Computed values

Within r2SCAN, the (11-20) surface of PtNi3Cu2Al4 (P3m1) (4.0 Å slab) is found to have an E_surf of 1.64 J/m2. Within r2SCAN+SOC, the (110) surface of Ti2WRu (P4/mmm) (10.9 Å slab) is found to have an E_surf of 2.82 J/m2. The (100) surface of Cs2TeCl4Br2 (I4/mmm) (15.1 Å slab) was studied in PBEsol, where its E_vac − E_VBM equals 6.31 eV. Hf2CoSn (P21/m) was studied in SevenNet-0 (machine-learned potential) (remark: doubtful: it relaxed to a cell whose proportions differ from the given one's by over 8%), where its lowest optical phonon frequency at Γ (imaginary shown as negative) equals 37.51 cm⁻¹. The (100) surface of ordered PbSe0.5Te0.5 (I4_1/amd) (12.6 Å slab) was studied in HSE06, where its ⟨dNN⟩ equals 2.950 Å, its vertical distance between the film's topmost and bottommost nuclei equals 9.924 Å and its minimum nearest-neighbour distance equals 2.855 Å. The (001) surface of SrLaAu3 (Cmcm) (9.1 Å slab) was studied in HSEsol (remark: doubtful: it includes the strain energy of another functional's geometry), where its E_surf equals 0.92 J/m2. The (010) surface of Ni3Te2Se4 (C2/m) (7.3 Å slab) was studied in r2SCAN, where its ⟨dNN⟩ equals 2.323 Å, its vertical distance between the film's topmost and bottommost nuclei equals 5.513 Å and its minimum nearest-neighbour distance equals 2.226 Å. Rb2MoCl4Br2 (I4/mmm) was studied in LDA, where its magnetic moment equals 0.22 μ_B/atom.